HSE06 on r2SCAN geometries gives an O atom (bonded to 2 Ga and 1 Zn; 3.89 Å from the defect) at interstitial H (charge -1; as a hydroxyl; nearest metals Zn at 2.3 Å, Zn at 2.6 Å, In at 2.9 Å, In at 3.0 Å and In at 3.3 Å) in a-InGaZnO4 (low density, 5.24 g/cc) (remark: such values missed their lab check; a learned potential made the glass; metals trap two of the electrons, and in HSE06 such forms are almost never as stable as charge +1) a NQCC C_Q for ¹⁷O of 4.53 MHz. HSE06 on r2SCAN geometries predicts that an O atom (bonded to 3 In and 1 Zn; 2.82 Å from the defect) at an O vacancy (charge 0; the missing O was bonded to 3 In and 1 Zn; nearest metals In at 1.8 Å, Zn at 1.8 Å, In at 2.2 Å, In at 2.9 Å and Zn at 3.7 Å) in amorphous mixed oxide of indium, gallium and zinc in the atomic proportions 1:1:2 (remark: such values missed their lab check; a learned potential made the glass) has a NQCC C_Q for ¹⁷O of 3.90 MHz. DFT-r2SCAN gives an O atom (bonded to 3 In and 1 Zn; 3.53 Å from the defect) at interstitial H (charge -1; as a hydroxyl; nearest metals In at 2.5 Å, In at 2.6 Å, In at 2.6 Å, In at 2.7 Å and In at 3.0 Å) in a-In-Zn-O (cation ratio In:Zn = 5:1) (remark: such values missed their lab check; a learned potential made the glass; it may ionize in a larger cell; metals trap two of the electrons, and in HSE06 such forms are almost never as stable as charge +1; includes a lasting rearrangement of the glass) a NQCC C_Q for ¹⁷O of 3.04 MHz and a quadrupolar asymmetry of 0.57. HSE06 on r2SCAN geometries gives an O atom (bonded to 1 In and 2 Ga at 1.91 to 2.05 Å) in amorphous mixed oxide of indium, gallium and zinc in the atomic proportions 1:2:1 (non-defective cell, melt-quench realization 1) (remark: such values missed their lab check; a learned potential made the glass) a NQCC C_Q for ¹⁷O of 5.99 MHz.